DFT results

Mo3WTe8 in No. 187, -3% [11-20] uniaxial strain
functional: rVV10
unit-cell edge length c: 28.66 Å
density ρ: 7.901 g/cm^3
average nearest-neighbor distance: 2.751 Å
shortest Te nearest-neighbour distance: 2.750 Å
distance from Te to its farthest first-shell neighbor: 2.776 Å
average lateral strain: 0.652 %

Hg2Ag2Cl3Br in No. 25
functional: DFT (PBE)
remark: doubtful
unit-cell edge length c: 9.428 Å